Simulation summary

r²SCAN+rVV10 run on K4Au2BiSb (space group Amm2) finished: K 3p orbital occupancy per atom = 6.0, occupied K 3p band center relative to the valence band maximum = -14.77 eV, Au 5d orbital occupancy per atom = 9.8, occupied Au 5d band center relative to the valence band maximum = -3.65 eV, Bi 6s orbital occupancy per atom = 1.8, occupied Bi 6s band center relative to the valence band maximum = -10.20 eV
r²SCAN run on LaFeIn5 (space group P4/mmm) finished: La 5d orbital occupancy per atom = 2.5, centre of gravity of the occupied La 5d states with respect to the Fermi energy = -2.28 eV, La 4f orbital occupancy per atom = 0.1, centre of gravity of the occupied La 4f states with respect to the Fermi energy = -1.27 eV, Fe 3d orbital occupancy per atom = 6.7, centre of gravity of the occupied Fe 3d states with respect to the Fermi energy = -2.57 eV
r²SCAN run on RbBaScSi3O9 (space group P21/c) finished: Rb 4p orbital occupancy per atom = 6.0, occupied Rb 4p band center relative to the valence band maximum = -8.79 eV, Ba 5p orbital occupancy per atom = 5.9, occupied Ba 5p band center relative to the valence band maximum = -10.45 eV, Sc 3d orbital occupancy per atom = 1.1, occupied Sc 3d band center relative to the valence band maximum = -2.42 eV
r²SCAN+rVV10 run on Nb4PTe4 (space group Pbam) finished: Nb 4d orbital occupancy per atom = 4.3, centre of gravity of the occupied Nb 4d states with respect to the Fermi energy = -2.99 eV, P 3p orbital occupancy per atom = 3.2, centre of gravity of the occupied P 3p states with respect to the Fermi energy = -6.21 eV, Te 5s orbital occupancy per atom = 1.8, centre of gravity of the occupied Te 5s states with respect to the Fermi energy = -11.53 eV